Computed values

crystal  case  theory  remark  ΔE_ads of the pre-reaction complex (negative when bound) [eV]  E(separated products) − E(separated reactants) [eV]  overall reaction energy at the most favourable site found (isolated reactants → isolated products) [eV]
(101)-oriented alpha-cristobalite SiO2 with a silanol number of 4.9 OH/nm2 (all single silanols)  reaction O-SiH(NMe2)(OH)* + H2O → O-SiH(OH)2* + HNMe2 (co-reactant's ligand exchange; following O-H* + SiH(NMe2)3 → O-SiH(NMe2)2* + HNMe2 and then O-SiH(NMe2)2* + H2O → O-SiH(NMe2)(OH)* + HNMe2; the grafted Si is bonded to one O of the surface), A_cell = 1.63 nm²  r2SCAN+rVV10  not checked against measurements  -0.90  0.02  -0.52